Calculated properties

Crystal  Space group  Theory  Result
Cu4ZnAl3  Pmma  r2SCAN meta-GGA  unscreened free-carrier plasma energy ħω_p 6.58 eV; lowest principal unscreened plasma frequency 6.35 eV; energy of the lowest plasmon mode 16.19 eV; plasmonic FOM (−Re ε/Im ε) at 633 nm 0.20; absorptance averaged over the solar spectrum in the opaque limit 30 %; visible transmittance T<sub>vis</sub> at a film thickness of 10 nm 11 %
LaZn2Ga4  Cmmm  r2SCAN meta-GGA  unscreened free-carrier plasma energy ħω_p 6.25 eV; lowest principal unscreened plasma frequency 3.69 eV; energy of the lowest plasmon mode 13.11 eV; plasmonic FOM (−Re ε/Im ε) at 633 nm 0.76; absorptance averaged over the solar spectrum in the opaque limit 26 %; visible transmittance T<sub>vis</sub> at a film thickness of 10 nm 18 %
InRh<sub>2</sub>Mg<sub>2</sub>Sc<sub>5</sub>  P4/mbm  r2SCAN meta-GGA  unscreened free-carrier plasma energy ħω_p 2.78 eV; lowest principal unscreened plasma frequency 2.42 eV; energy of the lowest plasmon mode 12.23 eV; plasmonic FOM (−Re ε/Im ε) at 633 nm 0.09; absorptance averaged over the solar spectrum in the opaque limit 42 %; visible transmittance T<sub>vis</sub> at a film thickness of 10 nm 32 %
Bi<sub>4</sub>Ba<sub>8</sub>O<sub>3</sub>  I4/mmm  r2SCAN+rVV10  unscreened free-carrier plasma energy ħω_p 1.86 eV; lowest principal unscreened plasma frequency 0.77 eV; energy of the lowest plasmon mode 1.20 eV; width of the transparent window on the high-energy side of the plasmon 0.67 eV; absorptance averaged over the solar spectrum in the opaque limit 72 %; visible transmittance T<sub>vis</sub> at a film thickness of 10 nm 65 %
Zr<sub>4</sub>MgSc<sub>2</sub>  Cmmm  r2SCAN meta-GGA  unscreened free-carrier plasma energy ħω_p 2.84 eV; lowest principal unscreened plasma frequency 1.93 eV; energy of the lowest plasmon mode 14.34 eV; plasmonic FOM (−Re ε/Im ε) at 633 nm 0.15; absorptance averaged over the solar spectrum in the opaque limit 39 %; visible transmittance T<sub>vis</sub> at a film thickness of 10 nm 24 %
AlB2-type gadolinium diboride  -  r2SCAN meta-GGA  unscreened free-carrier plasma energy ħω_p 5.07 eV; lowest principal unscreened plasma frequency 4.94 eV; energy of the lowest plasmon mode 17.25 eV; absorptance averaged over the solar spectrum in the opaque limit 55 %; visible transmittance T<sub>vis</sub> at a film thickness of 10 nm 40 %; hyperbolic window width 0.00 eV
AlIn<sub>2</sub>Au<sub>4</sub>Ba<sub>2</sub>  I4/mmm  r2SCAN meta-GGA  unscreened free-carrier plasma energy ħω_p 5.20 eV; lowest principal unscreened plasma frequency 5.14 eV; energy of the lowest plasmon mode 10.33 eV; plasmonic FOM (−Re ε/Im ε) at 633 nm 0.82; absorptance averaged over the solar spectrum in the opaque limit 34 %; visible transmittance T<sub>vis</sub> at a film thickness of 10 nm 39 %
LaFe2C2  Fddd  r2SCAN meta-GGA  unscreened free-carrier plasma energy ħω_p 2.81 eV; lowest principal unscreened plasma frequency 1.81 eV; energy of the lowest plasmon mode 11.67 eV; absorptance averaged over the solar spectrum in the opaque limit 47 %; visible transmittance T<sub>vis</sub> at a film thickness of 10 nm 26 %; hyperbolic window width 0.00 eV